DFT results

Calculations on the jump of one solute Ga atom into a neighboring Mo vacancy in Mo (Im-3m, cubic) (jump vector (0.5, 0.5, 0.5) in fractional coordinates, jump length 2.73 Å) with DFT (PBEsol) (remark: not checked against measurements) yield an energy barrier E<sub>b</sub> of 0.37 eV.

With HSE06 on r2SCAN geometries, we obtain for an O atom (bonded to 1 In and 3 Zn; 3.12 Å from the defect) at an O vacancy holding one H (charge +1; as H on metal; the missing O was bonded to 1 In and 3 Zn; nearest metals Zn at 1.9 Å, Zn at 1.9 Å, Zn at 2.5 Å, In at 2.7 Å and In at 3.3 Å) in amorphous In-Zn oxide (In:Zn = 1:3) (remark: such values missed their lab check; a learned potential made the glass; the structure isn't a minimum in HSE06) a ¹⁷O quadrupolar coupling constant C_Q of 1.85 MHz.

With DFT (r2SCAN), we obtain for an In atom (bonded to 5 O; 3.93 Å from the defect) at interstitial H (charge -1; as a hydroxyl; nearest metals Zn at 2.5 Å, In at 2.6 Å, In at 2.6 Å, In at 3.0 Å and In at 3.3 Å) in non-crystalline In–Ga–Zn oxide with [In]:[Ga]:[Zn] = 10:1:1 (remark: not checked against measurements; a learned potential made the glass; it may ionize in a larger cell; metals trap two of the electrons, and in HSE06 such forms are almost never as stable as charge +1; without the cell's charged background, about 0.2 eV higher per unit of positive charge; with the core hole its sign may differ) an initial-state In 1s core-level binding energy shift relative to the In average in the defect-free film of -0.35 eV and an initial-state In 1s core-level binding energy shift relative to the same atom in the defect-free structure of -0.13 eV.

With LAK on r2SCAN geometries, we obtain for an In atom (with a share of the trapped electrons; neighbours O at 2.01, 2.15, 2.17 and 2.36 Å; nearest metal Ga at 2.63 Å; 1.63 Å from the defect) at an O vacancy holding one H (charge -1; as H on metal; the missing O was bonded to 2 In and 2 Zn; nearest metals Ga at 1.6 Å, In at 1.6 Å, Zn at 2.1 Å, Ga at 3.2 Å and Zn at 3.4 Å) in non-crystalline In–Ga–Zn oxide with [In]:[Ga]:[Zn] = 3:1:1 (remark: such values missed their lab check, which had only other elements; a learned potential made the glass; it may ionize in a larger cell; metals trap two of the electrons, and in HSE06 such forms are almost never as stable as charge +1) a nuclear quadrupole interaction constant C_Q(¹¹⁵In) of 209 MHz and a η (EFG) of 0.62.

Calculations on the reaction cyclo[CH2CH2CH2CHCH]* → cyclo[CH2CH2CHCHCH]* + H* on Si-terminated C54-TiSi2(111) with optB88-vdW//rev-vdW-DF2 (remark: the same calculation in rev-vdW-DF2 missed its lab check) yield an activation energy from the adsorbed reactant of 1.05 eV and an E<sub>TS</sub> relative to the gas-phase reactant of 0.29 eV.

Calculations on the polar Pca2₁ phase of Hf<sub>0.5</sub>Zr<sub>0.5</sub>O<sub>2</sub> with 12.5 cat.% Ga and 12.5 cat.% Ta (no applied stress, Hf<sub>12</sub>Zr<sub>12</sub>Ga<sub>4</sub>Ta<sub>4</sub>O<sub>64</sub> quasirandom supercell (one configuration), homogeneous reversal via polar-spacer layer interchange) with r2SCAN+rVV10 yield an anion switching displacement relative to the cations (mean) of 0.447 angstrom and a path-averaged dynamical charge of the anion of -1.94 e.

Calculations on polar orthorhombic (Pca21) HfO2 with In on 6.25% of the cation sites and compensating vacancies on 1.56% of the O sites (stress-free, one quasi-random Hf30In2O63 cell) with r2SCAN+rVV10 yield an average Bader charge of In of 2.01 e, an average Bader charge of Hf of 2.73 e and an average Bader charge of O of -1.36 e.

Calculations on wurtzite Al<sub>0.67</sub>Sc<sub>0.33</sub>N alloyed with Ca and Si at 4.17% and 4.17% of the cation sites, respectively (zero external stress, single Al<sub>28</sub>Sc<sub>16</sub>Si<sub>2</sub>Ca<sub>2</sub>N<sub>48</sub> SQS cell, concerted ferroelectric switching via layered hexagonal geometry) with HSE06 on r2SCAN+rVV10 geometries yield a calculated energy gap (at the transition state) of 2.90 eV.

With LC-ωPBE-D3(BJ)/SMD//B3LYP-D4, we obtain for the aqueous cleavage of the Sn-O bond of Sn(CH3)(OH)2-OSn(OH)2CH3 (a cluster model of a tin-oxo resist) by Cl⁻ (3 additional explicit H₂O, etchant at 1 mol L⁻¹, path starting with binding of the new group at the metal center) (remark: this method missed its lab check; in ωB97M-V/SMD it lies below a neighboring minimum, so is no barrier from that side; includes the metal's uptake of water; the metal may hold too few waters; forms with a further bridge, which can be much lower, were left out) a free energy of the Sn–Cl bond-forming transition state TS1 relative to the isolated reactants at 25 °C of 9.7 kJ/mol.

Calculations on wurtzite AlN with Mg on 12.5% of the cation sites and compensating vacancies on 4.17% of the N sites (stress-free, one quasi-random Al42Mg6N46 cell) with r2SCAN+rVV10 (remark: this method missed its lab check) yield a thickness-extensional coupling factor squared, k_t² of 10.3 %.

Calculations on SiMe3(NMe2) adsorbed on Co(0001), with a full layer of H in fcc hollows (coverage 1.19 per nm², intact) with r2SCAN+rVV10 yield an E<sub>def</sub>(surface) of 0.00 eV, an adsorbate strain energy (distortion/interaction analysis) of 0.01 eV, an interaction energy between the deformed adsorbate and the deformed surface of -0.63 eV and a nonlocal vdW term of the adsorption energy of -0.49 eV.

Calculations on Au at an Ti site in a-Ti<sub>42</sub>Si<sub>8</sub>N<sub>50</sub> (averaged over the different sites) with RPBE on r2SCAN geometries (remark: not checked against measurements; a learned potential made the glass; some hops differ from the host atom's; some hops don't start from their lowest state; sites were chosen for an easy hop of the host's atom) yield a binding energy to a neighboring Ti vacancy (positive = attractive) of 0.29 eV.